DFT results

We ran HSE06@PBE on BiCl$_{12}$Y$_3$ [#229] and found that its calculated energy band gap is 4.91 eV.

We ran PBE on the (100) face of HfZrO$_4$ (HZO) [#4] (film 10.1 angstroms in thickness) (remark: doubtful: it includes the strain energy of another functional's geometry) and found that its specific surface energy is 1.78 J/m².

We ran PBE+SOC on HfZrTi2Si4 [Pm] and found that its electronic density of states near the Fermi level (within about 0.4 eV) is 0.373 states/eV per atom.

When the (11$\bar{2}$0) face of CaF$_4$Sr [#166] (film 5.9 angstroms in thickness) is calculated with RPBE+D3, the CBM depth below vacuum is 1.06 eV.

We ran r2SCAN on CaNi$_2$O$_4$ [#88] and found that its directional harmonic mean hole mass ⟨1/m$_h$*⟩⁻¹ is 2.084 m_e and its maximum local spin moment is 0.849 μ_B.

We ran revTPSS on the (10$\bar{1}$1) face of trigonal tellurium (film 17.9 angstroms in thickness) (remark: doubtful: it includes the strain energy of another functional's geometry) and found that its specific surface energy is 0.47 J/m².

When Sc substituting for Sn (site 1 of 4) in SnGe [P3m1] (25% Sc) is calculated with LDA, the calculated gap between the highest occupied and lowest unoccupied levels is 0.000 eV.

When CGe$_2$Si$_3$ [#119] is calculated with PBEsol, the mean atomic volume is 16.9 Å³ per atom.

We ran optB88-vdW on a neutral tungsten interstitial in WP (tungsten phosphide) [#187] (W-rich environment, 36 atoms per supercell) (remark: doubtful: it includes the strain energy of another functional's geometry) and found that its energy of formation is 9.65 eV.

When the (11-20) surface of AlCu [R-3m] (7.0 Å film) is calculated with PBE, the specific surface energy is 1.07 J/m².

When the (001) surface of KFeSe2 [C2/c] (5.2 Å film) is calculated with PBE (remark: not the ground state), the CBM depth below vacuum is 4.61 eV.

When the (100) surface of beta-GaAlO3 [C2/m] (5.9 Å film) is calculated with PBE, the specific surface energy is 0.58 J/m².